We ran rVV10 on SeS in P1 (-1.5% biaxial strain in the (010) plane) (remark: doubtful: it relaxed to a cell whose proportions differ from the given one's by over 8%) and found that its lowest zone-center optical phonon frequency (negative if imaginary) is 67.10 1/cm.